Simulation summary

Task: estimate the PBE0-D3(BJ)//ωB97X-D3(BJ) result for the process e⁻ + InH₃(C₂H₄) → InH₃⁻ + C₂H₄ (DEA, gas phase) (remark: not checked against measurements).
Answer: reaction threshold energy from thermochemistry at 0 K -0.23 eV

Q: What does TASK on r2SCAN geometries give for crystalline germanium (Fd-3m) with 8.1×10²⁰ cm⁻³ of aluminum impurities occupying 1.85% of the lattice sites (neutral dopants arranged periodically, fixed undoped r2SCAN cell, without spin-orbit interaction, E_c evaluated at L) (remark: not checked against measurements)?
A: The rms hole–defect scattering matrix element of the dopant multiplied by supercell volume Ω, for q = 0.64 Å⁻¹ at 0.47 eV from the valence band maximum is 19 eV Å³.

Task: estimate the rev-vdW-DF2 result for the reaction HCOOH* → HCO* + OH* on Ru(10-15) precovered with 0.6 cymene per nm² (1.69 nm² cell, cymene: p-cymene) (remark: this method missed its lab check on clean surfaces' barriers; the search may have missed a lower arrangement of the layer; the clean surface's value is doubtful; the clean surface's cell may differ in width).
Answer: ΔE_TS relative to the clean surface (gas-phase reference for both) 0.03 eV

Task: estimate the r2SCAN result for a Zn atom (bonded to 5 O; 3.13 Å from the defect) at interstitial H (charge +1; as a hydroxyl; nearest metals Ga at 2.5 Å, Ga at 2.6 Å, In at 2.6 Å, Ga at 2.9 Å and Zn at 3.1 Å) in InGaZnO₄ (amorphous) (remark: such values missed their lab check; a learned potential made the glass).
Answer: electric quadrupole interaction constant C_Q(⁶⁷Zn) 29.6 MHz and EFG asymmetry parameter η 0.44

Task: estimate the RPBE//r2SCAN+rVV10 result for the etch step (*O)3SiF + CF2(g) → (*O)2SiF-CF2-*O (CF2 inserting into the Si-O back bond) on (101)-oriented α-cristobalite SiO₂ with 4.9 single surface silanol groups per square nanometer (1.63 nm² surface cell) (remark: r2SCAN+rVV10 missed its lab check on barriers).
Answer: energy barrier from the adsorbed reactants to the transition state 0.99 eV, transition-state energy minus the sum of the isolated reactant energies 0.87 eV and E_a (reverse) 0.87 eV

Task: estimate the B3LYP-D4/C-PCM with no outer waters result for aqueous C2H5O7P2³⁻ (singlet, closed by a hydrogen bond from an acidic OH to another of its oxygens, protonated at alcohol O and phosphoryl O; ligand, in any protonation state: 1-hydroxyethane-1,1-diphosphonate).
Answer: distance from the most positive H to its bonded O atom 0.977 angstrom and zero-point vibrational energy (ZPVE) 246.6 kJ mol⁻¹

Task: estimate the ωB97M-V/SMD//B3LYP-D4 result for the third transition state in the aqueous cleavage of the Si-Si bond of SiH(OSiH3)(SiH3)-SiH3 (a cluster model of silicon's native oxide) by water (3 further explicit waters, in pure water, associative path; at this point: Si-Si breaks and 2 H transfers).
Answer: Si(central)–Si(leaving) Wiberg index 0.15, IAO charge on the central Si atom 1.15 e and charge of the departing Si atom in the intrinsic atomic orbital basis -0.26 e

Q: What does HSE06 give for wurtzite ZnO with 4.17% Li and 4.17% Al on the cation sublattice (stress-free, Zn₄₄Li₂Al₂O₄₈ SQS supercell, one configuration) (remark: this method missed its lab check)?
A: The calculated VBM–CBM gap (counting any defect levels) is 2.59 eV.

Task: estimate the PBE0-D3(BJ)//ωB97X-D3(BJ) result for the gas-phase ion-pair formation e⁻ + Ir(C5Me5) → Ir⁻ + C5Me5⁺ + e⁻ (remark: not checked against measurements; a ground state's spin is unsure).
Answer: reaction threshold energy from thermochemistry at 0 K 8.30 eV

Task: estimate the rev-vdW-DF2 result for the reaction Ir(acac)(CO)2* → Ir(acac)(CO)* + CO* on Ir(111) precovered with 7.4 Si per nm² (1.61 nm² cell, acac: acetylacetonate) (remark: this method missed its lab check on clean surfaces' barriers; only an estimate, as no saddle converged).
Answer: E_a from the adsorbed reactant 0.59 eV, TS energy vs. gas-phase reactant -1.46 eV and ΔE_TS relative to the clean surface (gas-phase reference for both) 1.11 eV

Q: What does LDA give for lanthanum-doped wurtzite AlN (8.33% of cation sites) with dopants filling consecutive basal planes in turn (fully relaxed Al₄₄La₄N₄₈ supercell, single-domain) (remark: not checked against measurements)?
A: The stiffness coefficient C11 is 329 GPa, the stiffness coefficient C12 is 133 GPa, the stiffness coefficient C13 is 113 GPa, the stiffness coefficient C33 is 313 GPa and the stiffness coefficient C44 is 80 GPa.

Task: estimate the r2SCAN+rVV10 result for Nd-substituted Pbca Hf₀.₅Zr₀.₅O₂ (antipolar orthorhombic), Nd/(all cations) = 12.5%, compensating O vacancy site fraction = 3.12% (stress-free, Hf₁₄Zr₁₄Nd₄O₆₂ SQS supercell, one configuration) (remark: not checked against measurements).
Answer: ΔE relative to the polar Pca2_1 phase -1.6 meV per formula unit

Task: estimate the RPBE ΔSCF on r2SCAN+rVV10 geometries result for a surface Si atom (bonded to 4 Ti and Si, and to In of the adsorbate; level with the adsorbate-free surface's top heavy atom; one of 2 alike) beside intact adsorbed InMe3 on bare (001) surface of C54-TiSi₂ (θ = 0.64 nm⁻²) (remark: its lab check passed, but had no case like this; the thin slab distorts; the surface is metastable, as it has a lower form; at best metastable, as a reacted form is lower).
Answer: binding energy of the Si 2p3/2 photoemission line (zero at the Fermi level, calibrated using one measured line) 99.26 eV and binding energy offset of the silicon 2p3/2 photoemission peak from the substrate's own peak 0.18 eV

Q: What does HSE06 on r2SCAN+rVV10 geometries give for w-Al₀.₉₅₄B₀.₀₄₆N with a 180° domain wall on (101̄0) (IDB* (zigzag) domain wall, one random supercell of 216 sites, no configurational averaging) (remark: not checked against measurements)?
A: The domain wall energy density is 235 mJ/m² and the mean barrier for uniform one-step translation of the domain wall without kinks or nuclei is 526 mJ/m².

Q: What does transition-state theory on ωB97M-V//r2SCAN+rVV10 with a CCSD(T) cluster correction give for the reaction N-H* + InMe3 → N-InMe2* + CH4 (first ligand exchange) on β-Si3N4(0001) with 6.0 NH2 and 6.0 NH per nm² (1.50 nm² cell) (remark: r2SCAN+rVV10 missed its lab check on barriers)?
A: The lg(r/s⁻¹) per free surface site, gas → TS, 1 Torr, 200 °C is -4.8, the lg(r/s⁻¹) per free surface site, gas → TS, 1 Torr, 300 °C is -4.0, the lg(r/s⁻¹) per free surface site, gas → TS, 1 Torr, 400 °C is -3.5, the log10 k (s⁻¹) for barrier crossing from the adsorbed state, 100 °C is -6.2, the log10 k (s⁻¹) for barrier crossing from the adsorbed state, 200 °C is -2.2 and the log10 k (s⁻¹) for barrier crossing from the adsorbed state, 300 °C is 0.4.

Q: What does transition-state theory on r2SCAN+rVV10 give for dicarbonyl(methylcyclopentadienyl)(nitrosyl)molybdenum adsorbed on a full inhibitor layer of bis(dimethylamino)dimethylsilane (bound by SiMe2(NMe2)2 → SiC6H17N2* + ½ H2; 2.0 per nm²) on Mo(110) (clean surface) (10 Pa gas pressure, 1.54 nm² cell) (remark: not checked against measurements; with estimated vibrations)?
A: The log10 of the equilibrium fractional coverage of the molecular (non-dissociated) precursor state at 250 °C, ignoring its reactions is -8.0.

Task: estimate the scalar-relativistic r2SCAN result for a free pair of neutral nitrogen and thallium atoms (lowest-energy electronic solution found).
Answer: energy of the HOMO with the atoms 1.8 Å apart -5.37 eV and energy of the HOMO with the atoms 2 Å apart -4.87 eV

Task: estimate the optB88-vdW//r2SCAN+rVV10 result for the reaction O-H* + SiMe2(nOct)(NMe2) → O-SiMe2(nOct)* + HNMe2 (SiMe2(nOct)(NMe2) = (dimethylamino)dimethyl(octyl)silane) on amorphous Al₂O₃ surface bearing 7.2 OH groups per nm² (2.22 nm² supercell) (remark: r2SCAN+rVV10 missed its lab check on barriers; a lower path may exist; one patch of a glass that a learned potential made; the slab has a lower form).
Answer: transition-state level, with the zero of energy at the separated reactants -0.79 eV

Q: What does r2SCAN give for wurtzite AlN with substitutional Si (2.08% of cations) and substitutional C (2.08% of anions) (stress-free, Al₄₇SiCN₄₇ SQS supercell, one configuration) (remark: the same calculation in r2SCAN+rVV10 missed its lab check)?
A: The piezoelectric coupling coefficient k_t^2 is 6.3 %.

Task: estimate the ωB97M-V/C-PCM//B3LYP-D4 result for the aqueous cleavage of the Si-O bond of Si(OH)3-OH by H2SO4 (3 further explicit waters, etchant at 1 mol/L, its parts already together, associative path) (remark: this method missed its lab check).
Answer: activation free energy at 25 °C (largest rise from the reactants or any earlier minimum) 43.8 kJ mol⁻¹ and log10 of the Eyring rate constant per bond (s⁻¹) at 25 °C and 1 M preassociated etchant 5.1

Task: estimate the r2SCAN result for wurtzite AlN with Mg on 8.33% of the cation sites and V on 4.17% of the cation sites (stress-free, one quasi-random Al42Mg4V2N48 cell) (remark: the same calculation in HSE06 missed its lab check).
Answer: calculated VBM–CBM gap (counting any defect levels) 1.85 eV

Q: What does r2SCAN+rVV10 give for one W atom on free-standing monolayer 1T-TiS2 with one S vacancy in the upper face (where it lands from below)?
A: The net Bader charge of W is 0.65 e, the shortest W–S interatomic distance is 2.25 angstrom and the shortest W–Ti interatomic distance is 2.71 angstrom.

Q: What does r2SCAN+rVV10 with HSE06 band edges give for gallium substituting for molybdenum in 2H-MoSe₂ (P6₃/mmc) (remark: this method missed its lab check)?
A: The highest stable defect charge state is 0.00 e.

Task: estimate the HSE06 + one-dimensional multiphonon theory result for a defect pair of oxygen at an interstitial site and a lattice vacancy in diamond cubic Si (total magnetic moment 0 μB for q = 0 and 1 μB for q = -1) (remark: from an extrapolated curve; such values missed their lab check badly, and real capture can be far faster).
Answer: direct multiphonon electron capture cross-section at 300 K, charge state 0 7.1e-15 cm², direct multiphonon electron capture cross-section at 150 K, charge state 0 9.9e-15 cm², direct multiphonon electron capture cross-section at 450 K, charge state 0 5.4e-15 cm², direct multiphonon rate coefficient for electron capture at T = 300 K into the defect with initial charge q = 0 1.5e-07 cm³/s and activation energy of the electron capture cross-section near 300 K, charge state 0 -0.02 eV

Task: estimate the ωB97M-V/C-PCM//B3LYP-D4 result for the aqueous cleavage of the Ga-O bond of Ga(OH)2(H2O)-OGa(OH)2(H2O) (a cluster model of Ga2O3) by NH2OH (by its O) (3 further explicit waters, etchant at 1 mol/L, an alternative to the lowest path found, a path on which the metal first binds the new group) (remark: this method missed its lab check; the metal has fewer neighbors than in many solids, so may react far more easily than its film; the metal may hold too few waters; ωB97M-V's barriers on metals are below measured ones; forms with a further bridge, which can be much lower, were left out).
Answer: activation free energy at 25 °C (largest rise from the reactants or any earlier minimum) 56.4 kJ mol⁻¹

Q: What does PBEsol give for La-substituted wurtzite Al₀.₇₅Sc₀.₂₅N (8.33% cation-site substitution) ((0001) epitaxial film, biaxial strain of +1%, alloy modelled by one Al₃₂Sc₁₂La₄N₄₈ SQS, spatially uniform P reversal passing through hexagonal BN-like layers) (remark: the same calculation in r2SCAN+rVV10 missed its lab check; real films switch at far lower fields)?
A: The intrinsic switching field from the maximum slope of the energy path, forward is 21.6 MV/cm and the theoretical intrinsic coercivity from the steepest slope of the polarization-reversal path, backward is 20.7 MV/cm.

Q: What does ωB97X-D3(BJ) give for gaseous Ga(NMe2)3⁺ (doublet, cation of: tris(dimethylamido)gallium)?
A: The Hirshfeld charge on Ga is 0.61 e, the min. Hirshfeld charge, single NMe2 ligand is -0.04 e, the highest net Hirshfeld charge of any dimethylamide ligand is 0.46 e, the Hirshfeld ρ_s(Ga) is 0.02, the minimum Hirshfeld-partitioned net spin population of an N(CH₃)₂ ligand is 0.01 and the maximum Hirshfeld spin population (α − β) of one N(CH₃)₂ fragment is 0.95.

Q: What does RPBE ΔSCF on r2SCAN+rVV10 geometries give for a C atom (bonded to H, N and 2 C; one of 4 alike) of gaseous bis(N,N'-diisopropylacetamidinato)magnesium (Mg(iPr-amd)2) (isolated molecule) (remark: its lab check passed, but lacked some of these elements)?
A: The binding energy E_b of the carbon 1s level with respect to the vacuum level on a scale anchored to one measured peak is 290.80 eV and the C 1s chemical shift referenced to the carbon atom bonded to 4 H in the free CH₄ molecule is -0.04 eV.

Q: What does ωB97M-V without VV10//ωB97X-D3(BJ) give for gaseous Ni(dmamp) (name: (1-dimethylamino-2-methyl-2-propoxo)nickel) (remark: not checked against measurements)?
A: The mean static electronic polarisability is 17.1 Å^3.

Task: estimate the r2SCAN+rVV10 result for a C atom (bonded to O and Co, and to Rh of the surface; one of 2 alike) of intact adsorbed dicobalt hexacarbonyl tert-butylacetylene on bare Rh(111) (coverage 1.01 per nm²) (remark: at best metastable, as a reacted form is lower).
Answer: r(C-O) 1.20 angstrom, r(C-Co) 1.92 angstrom, length of the C-Rh bond to the substrate 1.93 angstrom and perpendicular height above the outermost heavy atom of the adsorbate-free substrate 1.8 angstrom

Q: What does r2SCAN give for an O atom (bonded to 3 Ga; 2.79 Å from the defect) at interstitial H (charge -1; as H on metal; nearest metals Ga at 1.6 Å, In at 2.5 Å, Ga at 3.0 Å, Ga at 3.2 Å and Ga at 3.5 Å) in non-crystalline In-Ga oxide of metal composition In:Ga = 1:5 (remark: such values missed their lab check; a learned potential made the glass; usually not the lowest form at this charge)?
A: The ¹⁷O NMR quadrupolar coupling parameter C_Q is 5.66 MHz and the EFG asymmetry parameter η is 0.39.

Task: estimate the B3LYP-D4/C-PCM with no outer waters result for the monoanion [Zr(HPO₄)(OH)₃(H₂O)₂]⁻ in water solution (distorted octahedral, singlet, ligand bound by 1 phosphoryl O, protonated at phosphoryl O; ligand, in any protonation state: phosphate).
Answer: highest ν_harm 3838 cm^-1